DFT results

Ba<sub>3</sub>SnS in Pnma, temperature: 300 / Boltzmann equation in PET-MAD, on a structure that the potential relaxed and DFT didn't / mean lattice thermal conductivity κ<sub>L</sub> at 300 K (BTE, machine learning potential) 0.56 W/m-K / lattice thermal conductivity along the most conductive direction at 300 K from the Boltzmann transport equation with a machine-learned potential 0.58 W/m-K / min. principal κ<sub>L</sub> (300 K, BTE, MLIP) 0.54 W/m-K / max-to-min anisotropy ratio of the phonon thermal conductivity at 300 K from BTE calculations with a machine-learned force field 1.09 / average isotopically pure lattice thermal conductivity at 300 K (BTE, machine-learning potential) 0.56 W/m-K / mean frequency-normalised phonon linewidth at 300 K from MLIP-based Boltzmann transport 3.1 %
PdAu<sub>2</sub>O<sub>4</sub> in P4/m, temperature: 300 / Boltzmann equation in PET-MAD, on a structure that the potential relaxed and DFT didn't / mean lattice thermal conductivity κ<sub>L</sub> at 300 K (BTE, machine learning potential) 66.15 W/m-K / lattice thermal conductivity along the most conductive direction at 300 K from the Boltzmann transport equation with a machine-learned potential 145.07 W/m-K / min. principal κ<sub>L</sub> (300 K, BTE, MLIP) 26.69 W/m-K / max-to-min anisotropy ratio of the phonon thermal conductivity at 300 K from BTE calculations with a machine-learned force field 5.44 / average isotopically pure lattice thermal conductivity at 300 K (BTE, machine-learning potential) 67.97 W/m-K / mean frequency-normalised phonon linewidth at 300 K from MLIP-based Boltzmann transport 0.4 %
Mg<sub>2</sub>TiGeO<sub>6</sub> in R3, temperature: 300 / Boltzmann equation in PET-MAD, on a structure that the potential relaxed and DFT didn't / mean lattice thermal conductivity κ<sub>L</sub> at 300 K (BTE, machine learning potential) 10.54 W/m-K / lattice thermal conductivity along the most conductive direction at 300 K from the Boltzmann transport equation with a machine-learned potential 11.45 W/m-K / min. principal κ<sub>L</sub> (300 K, BTE, MLIP) 8.72 W/m-K / max-to-min anisotropy ratio of the phonon thermal conductivity at 300 K from BTE calculations with a machine-learned force field 1.31 / average isotopically pure lattice thermal conductivity at 300 K (BTE, machine-learning potential) 10.71 W/m-K / mean frequency-normalised phonon linewidth at 300 K from MLIP-based Boltzmann transport 1.5 %
TaOI<sub>2</sub> in Pmmn, temperature: 300 / Boltzmann equation in PET-OMAD, on a structure that the potential relaxed and DFT didn't / mean lattice thermal conductivity κ<sub>L</sub> at 300 K (BTE, machine learning potential) 8.07 W/m-K / average isotopically pure lattice thermal conductivity at 300 K (BTE, machine-learning potential) 8.08 W/m-K / mean frequency-normalised phonon linewidth at 300 K from MLIP-based Boltzmann transport 1.7 % / wave-like tunneling fraction of κ<sub>L</sub> at 300 K from the Boltzmann transport equation with a machine learning potential 0.0 % / τ<sub>4ph</sub>⁻¹/τ<sub>tot</sub>⁻¹ for heat-carrying phonons at T = 300 K (machine-learned potential, Boltzmann equation) 10 % / phonon mean free path at 50% cumulative lattice thermal conductivity at 300 K (BTE, machine-learning potential) 26.9 nm
ZnIn<sub>2</sub>SnN<sub>4</sub> in I-42m, temperature: 300 / Boltzmann equation in PET-MAD, on a structure that the potential relaxed and DFT didn't / mean lattice thermal conductivity κ<sub>L</sub> at 300 K (BTE, machine learning potential) 49.61 W/m-K / lattice thermal conductivity along the most conductive direction at 300 K from the Boltzmann transport equation with a machine-learned potential 51.31 W/m-K / min. principal κ<sub>L</sub> (300 K, BTE, MLIP) 48.77 W/m-K / max-to-min anisotropy ratio of the phonon thermal conductivity at 300 K from BTE calculations with a machine-learned force field 1.05 / average isotopically pure lattice thermal conductivity at 300 K (BTE, machine-learning potential) 53.44 W/m-K / mean frequency-normalised phonon linewidth at 300 K from MLIP-based Boltzmann transport 0.4 %
cesium diuranate in C2/m, temperature: 300 / Boltzmann equation in PET-OMat, on a structure that the potential relaxed and DFT didn't / mean lattice thermal conductivity κ<sub>L</sub> at 300 K (BTE, machine learning potential) 1.25 W/m-K / lattice thermal conductivity along the most conductive direction at 300 K from the Boltzmann transport equation with a machine-learned potential 1.80 W/m-K / min. principal κ<sub>L</sub> (300 K, BTE, MLIP) 0.62 W/m-K / max-to-min anisotropy ratio of the phonon thermal conductivity at 300 K from BTE calculations with a machine-learned force field 2.88 / average isotopically pure lattice thermal conductivity at 300 K (BTE, machine-learning potential) 1.26 W/m-K / mean frequency-normalised phonon linewidth at 300 K from MLIP-based Boltzmann transport 4.6 %
LaBiS<sub>3</sub> in P2<sub>1</sub>/m, temperature: 300 / Boltzmann equation in PET-MAD, on a structure that the potential relaxed and DFT didn't / mean lattice thermal conductivity κ<sub>L</sub> at 300 K (BTE, machine learning potential) 1.26 W/m-K / lattice thermal conductivity along the most conductive direction at 300 K from the Boltzmann transport equation with a machine-learned potential 1.92 W/m-K / min. principal κ<sub>L</sub> (300 K, BTE, MLIP) 0.82 W/m-K / max-to-min anisotropy ratio of the phonon thermal conductivity at 300 K from BTE calculations with a machine-learned force field 2.34 / average isotopically pure lattice thermal conductivity at 300 K (BTE, machine-learning potential) 1.26 W/m-K / mean frequency-normalised phonon linewidth at 300 K from MLIP-based Boltzmann transport 4.0 %
β-tantalum oxynitride in P2<sub>1</sub>/c, temperature: 300 / Boltzmann equation in PET-MAD, on a structure that the potential relaxed and DFT didn't / mean lattice thermal conductivity κ<sub>L</sub> at 300 K (BTE, machine learning potential) 22.02 W/m-K / lattice thermal conductivity along the most conductive direction at 300 K from the Boltzmann transport equation with a machine-learned potential 23.14 W/m-K / min. principal κ<sub>L</sub> (300 K, BTE, MLIP) 20.26 W/m-K / max-to-min anisotropy ratio of the phonon thermal conductivity at 300 K from BTE calculations with a machine-learned force field 1.14 / average isotopically pure lattice thermal conductivity at 300 K (BTE, machine-learning potential) 22.04 W/m-K / mean frequency-normalised phonon linewidth at 300 K from MLIP-based Boltzmann transport 0.9 %
LaZnPO in P4/nmm, temperature: 300 / Boltzmann equation in PET-MAD (on a structure that the potential relaxed and DFT didn't) / mean lattice thermal conductivity κ<sub>L</sub> at 300 K (BTE, machine learning potential) 8.10 W/m-K / lattice thermal conductivity along the most conductive direction at 300 K from the Boltzmann transport equation with a machine-learned potential 10.50 W/m-K / min. principal κ<sub>L</sub> (300 K, BTE, MLIP) 3.30 W/m-K / max-to-min anisotropy ratio of the phonon thermal conductivity at 300 K from BTE calculations with a machine-learned force field 3.23 / average isotopically pure lattice thermal conductivity at 300 K (BTE, machine-learning potential) 8.20 W/m-K / mean frequency-normalised phonon linewidth at 300 K from MLIP-based Boltzmann transport 1.8 %
LiCu2VS4 in P-42m, temperature: 300 / Boltzmann equation in PET-MAD, on a structure that the potential relaxed and DFT didn't / mean lattice thermal conductivity κ<sub>L</sub> at 300 K (BTE, machine learning potential) 6.26 W/m-K / lattice thermal conductivity along the most conductive direction at 300 K from the Boltzmann transport equation with a machine-learned potential 8.61 W/m-K / min. principal κ<sub>L</sub> (300 K, BTE, MLIP) 1.57 W/m-K / max-to-min anisotropy ratio of the phonon thermal conductivity at 300 K from BTE calculations with a machine-learned force field 5.48 / average isotopically pure lattice thermal conductivity at 300 K (BTE, machine-learning potential) 6.31 W/m-K / mean frequency-normalised phonon linewidth at 300 K from MLIP-based Boltzmann transport 2.3 %
Ca2CuNSe in P4/mmm, temperature: 300 / Boltzmann equation in PET-MAD, on a structure that the potential relaxed and DFT didn't / mean lattice thermal conductivity κ<sub>L</sub> at 300 K (BTE, machine learning potential) 6.72 W/m-K / lattice thermal conductivity along the most conductive direction at 300 K from the Boltzmann transport equation with a machine-learned potential 10.53 W/m-K / min. principal κ<sub>L</sub> (300 K, BTE, MLIP) 4.82 W/m-K / max-to-min anisotropy ratio of the phonon thermal conductivity at 300 K from BTE calculations with a machine-learned force field 2.19 / average isotopically pure lattice thermal conductivity at 300 K (BTE, machine-learning potential) 6.96 W/m-K / mean frequency-normalised phonon linewidth at 300 K from MLIP-based Boltzmann transport 1.7 %
CeTh<sub>2</sub>O<sub>4</sub>Se<sub>2</sub> in I4/mmm, temperature: 300 / Boltzmann equation in PET-OMat (on a structure that the potential relaxed and DFT didn't) / mean lattice thermal conductivity κ<sub>L</sub> at 300 K (BTE, machine learning potential) 5.80 W/m-K / lattice thermal conductivity along the most conductive direction at 300 K from the Boltzmann transport equation with a machine-learned potential 7.70 W/m-K / min. principal κ<sub>L</sub> (300 K, BTE, MLIP) 2.10 W/m-K / max-to-min anisotropy ratio of the phonon thermal conductivity at 300 K from BTE calculations with a machine-learned force field 3.68 / average isotopically pure lattice thermal conductivity at 300 K (BTE, machine-learning potential) 5.90 W/m-K / mean frequency-normalised phonon linewidth at 300 K from MLIP-based Boltzmann transport 1.9 %
IrSbAs in P21/c, temperature: 300 / Boltzmann equation in PET-MAD, on a structure that the potential relaxed and DFT didn't / mean lattice thermal conductivity κ<sub>L</sub> at 300 K (BTE, machine learning potential) 17.90 W/m-K / lattice thermal conductivity along the most conductive direction at 300 K from the Boltzmann transport equation with a machine-learned potential 19.29 W/m-K / min. principal κ<sub>L</sub> (300 K, BTE, MLIP) 16.19 W/m-K / max-to-min anisotropy ratio of the phonon thermal conductivity at 300 K from BTE calculations with a machine-learned force field 1.19 / average isotopically pure lattice thermal conductivity at 300 K (BTE, machine-learning potential) 18.03 W/m-K / mean frequency-normalised phonon linewidth at 300 K from MLIP-based Boltzmann transport 0.3 %
K<sub>4</sub>BeSb<sub>2</sub> in R-3m, temperature: 300 / Boltzmann equation in PET-MAD, on a structure that the potential relaxed and DFT didn't / mean lattice thermal conductivity κ<sub>L</sub> at 300 K (BTE, machine learning potential) 1.09 W/m-K / lattice thermal conductivity along the most conductive direction at 300 K from the Boltzmann transport equation with a machine-learned potential 1.13 W/m-K / min. principal κ<sub>L</sub> (300 K, BTE, MLIP) 1.03 W/m-K / max-to-min anisotropy ratio of the phonon thermal conductivity at 300 K from BTE calculations with a machine-learned force field 1.10 / average isotopically pure lattice thermal conductivity at 300 K (BTE, machine-learning potential) 1.10 W/m-K / mean frequency-normalised phonon linewidth at 300 K from MLIP-based Boltzmann transport 3.8 %
2H-LiTaSe<sub>2</sub>, temperature: 300 / Boltzmann equation in PET-MAD (on a structure that the potential relaxed and DFT didn't) / mean lattice thermal conductivity κ<sub>L</sub> at 300 K (BTE, machine learning potential) 3.70 W/m-K / lattice thermal conductivity along the most conductive direction at 300 K from the Boltzmann transport equation with a machine-learned potential 4.80 W/m-K / min. principal κ<sub>L</sub> (300 K, BTE, MLIP) 1.50 W/m-K / max-to-min anisotropy ratio of the phonon thermal conductivity at 300 K from BTE calculations with a machine-learned force field 3.09 / average isotopically pure lattice thermal conductivity at 300 K (BTE, machine-learning potential) 3.80 W/m-K / mean frequency-normalised phonon linewidth at 300 K from MLIP-based Boltzmann transport 3.9 %
AlRhO<sub>3</sub> in R3c, temperature: 300 / Boltzmann equation in PET-MAD, on a structure that the potential relaxed and DFT didn't / mean lattice thermal conductivity κ<sub>L</sub> at 300 K (BTE, machine learning potential) 36.38 W/m-K / lattice thermal conductivity along the most conductive direction at 300 K from the Boltzmann transport equation with a machine-learned potential 37.26 W/m-K / min. principal κ<sub>L</sub> (300 K, BTE, MLIP) 35.93 W/m-K / max-to-min anisotropy ratio of the phonon thermal conductivity at 300 K from BTE calculations with a machine-learned force field 1.04 / average isotopically pure lattice thermal conductivity at 300 K (BTE, machine-learning potential) 36.40 W/m-K / mean frequency-normalised phonon linewidth at 300 K from MLIP-based Boltzmann transport 0.6 %
titanium dioxide-II, temperature: 300 / Boltzmann equation in PET-MAD, on a structure that the potential relaxed and DFT didn't / mean lattice thermal conductivity κ<sub>L</sub> at 300 K (BTE, machine learning potential) 6.22 W/m-K / lattice thermal conductivity along the most conductive direction at 300 K from the Boltzmann transport equation with a machine-learned potential 7.38 W/m-K / min. principal κ<sub>L</sub> (300 K, BTE, MLIP) 4.27 W/m-K / max-to-min anisotropy ratio of the phonon thermal conductivity at 300 K from BTE calculations with a machine-learned force field 1.73 / average isotopically pure lattice thermal conductivity at 300 K (BTE, machine-learning potential) 6.24 W/m-K / mean frequency-normalised phonon linewidth at 300 K from MLIP-based Boltzmann transport 3.5 %; vs experiment: TiO2 (phase not stated): thermal conductivity = 6.7 W/(m K) (300 K)
KLaSe2 in P63/mmc, temperature: 300 / Boltzmann equation in PET-MAD, on a structure that the potential relaxed and DFT didn't / mean lattice thermal conductivity κ<sub>L</sub> at 300 K (BTE, machine learning potential) 3.65 W/m-K / lattice thermal conductivity along the most conductive direction at 300 K from the Boltzmann transport equation with a machine-learned potential 4.76 W/m-K / min. principal κ<sub>L</sub> (300 K, BTE, MLIP) 1.45 W/m-K / max-to-min anisotropy ratio of the phonon thermal conductivity at 300 K from BTE calculations with a machine-learned force field 3.28 / average isotopically pure lattice thermal conductivity at 300 K (BTE, machine-learning potential) 3.72 W/m-K / mean frequency-normalised phonon linewidth at 300 K from MLIP-based Boltzmann transport 1.3 %
Rb<sub>2</sub>Al<sub>2</sub>B<sub>2</sub>O<sub>7</sub> in P-31c, temperature: 300 / Boltzmann equation in PET-MAD, on a structure that the potential relaxed and DFT didn't / mean lattice thermal conductivity κ<sub>L</sub> at 300 K (BTE, machine learning potential) 1.36 W/m-K / lattice thermal conductivity along the most conductive direction at 300 K from the Boltzmann transport equation with a machine-learned potential 1.59 W/m-K / min. principal κ<sub>L</sub> (300 K, BTE, MLIP) 0.89 W/m-K / max-to-min anisotropy ratio of the phonon thermal conductivity at 300 K from BTE calculations with a machine-learned force field 1.79 / average isotopically pure lattice thermal conductivity at 300 K (BTE, machine-learning potential) 1.37 W/m-K / mean frequency-normalised phonon linewidth at 300 K from MLIP-based Boltzmann transport 4.7 %
LiNbO3-type magnesium titanate, temperature: 300 / Boltzmann equation in PET-MAD, on a structure that the potential relaxed and DFT didn't / mean lattice thermal conductivity κ<sub>L</sub> at 300 K (BTE, machine learning potential) 13.15 W/m-K / lattice thermal conductivity along the most conductive direction at 300 K from the Boltzmann transport equation with a machine-learned potential 13.57 W/m-K / min. principal κ<sub>L</sub> (300 K, BTE, MLIP) 12.3 W/m-K / max-to-min anisotropy ratio of the phonon thermal conductivity at 300 K from BTE calculations with a machine-learned force field 1.10 / average isotopically pure lattice thermal conductivity at 300 K (BTE, machine-learning potential) 13.32 W/m-K / mean frequency-normalised phonon linewidth at 300 K from MLIP-based Boltzmann transport 1.3 %; vs experiment: MgTiO3 (R-3): thermal conductivity = 6.7 W/(m K) (ceramic, 298 K, 1.7% porosity)
BaZn2As2 in P-3m1, temperature: 300, grain: 50 / Boltzmann equation in PET-MAD (on a structure that the potential relaxed and DFT didn't) / mean lattice thermal conductivity κ<sub>L</sub> at 300 K (BTE, machine learning potential) 4.20 W/m-K / lattice thermal conductivity along the most conductive direction at 300 K from the Boltzmann transport equation with a machine-learned potential 4.40 W/m-K / min. principal κ<sub>L</sub> (300 K, BTE, MLIP) 3.70 W/m-K / max-to-min anisotropy ratio of the phonon thermal conductivity at 300 K from BTE calculations with a machine-learned force field 1.18 / average isotopically pure lattice thermal conductivity at 300 K (BTE, machine-learning potential) 4.20 W/m-K / mean frequency-normalised phonon linewidth at 300 K from MLIP-based Boltzmann transport 2.4 %
KAl<sub>2</sub>TaO<sub>6</sub> in R-3, temperature: 300 / Boltzmann equation in PET-MAD, on a structure that the potential relaxed and DFT didn't / mean lattice thermal conductivity κ<sub>L</sub> at 300 K (BTE, machine learning potential) 4.30 W/m-K / lattice thermal conductivity along the most conductive direction at 300 K from the Boltzmann transport equation with a machine-learned potential 5.77 W/m-K / min. principal κ<sub>L</sub> (300 K, BTE, MLIP) 1.35 W/m-K / max-to-min anisotropy ratio of the phonon thermal conductivity at 300 K from BTE calculations with a machine-learned force field 4.26 / average isotopically pure lattice thermal conductivity at 300 K (BTE, machine-learning potential) 4.31 W/m-K / mean frequency-normalised phonon linewidth at 300 K from MLIP-based Boltzmann transport 3.0 %
Na2ZnNi3O8 in C2/m, temperature: 300 / Boltzmann equation in PET-MAD, on a structure that the potential relaxed and DFT didn't / mean lattice thermal conductivity κ<sub>L</sub> at 300 K (BTE, machine learning potential) 5.86 W/m-K / lattice thermal conductivity along the most conductive direction at 300 K from the Boltzmann transport equation with a machine-learned potential 8.13 W/m-K / min. principal κ<sub>L</sub> (300 K, BTE, MLIP) 2.06 W/m-K / max-to-min anisotropy ratio of the phonon thermal conductivity at 300 K from BTE calculations with a machine-learned force field 3.94 / average isotopically pure lattice thermal conductivity at 300 K (BTE, machine-learning potential) 5.94 W/m-K / mean frequency-normalised phonon linewidth at 300 K from MLIP-based Boltzmann transport 2.6 %
ThSi<sub>2</sub>As<sub>4</sub> in Cccm, temperature: 300, grain: 50 / Boltzmann equation in PET-MAD, on a structure that the potential relaxed and DFT didn't / mean lattice thermal conductivity κ<sub>L</sub> at 300 K (BTE, machine learning potential) 5.84 W/m-K / lattice thermal conductivity along the most conductive direction at 300 K from the Boltzmann transport equation with a machine-learned potential 5.95 W/m-K / min. principal κ<sub>L</sub> (300 K, BTE, MLIP) 5.67 W/m-K / max-to-min anisotropy ratio of the phonon thermal conductivity at 300 K from BTE calculations with a machine-learned force field 1.05 / average isotopically pure lattice thermal conductivity at 300 K (BTE, machine-learning potential) 5.86 W/m-K / mean frequency-normalised phonon linewidth at 300 K from MLIP-based Boltzmann transport 0.8 %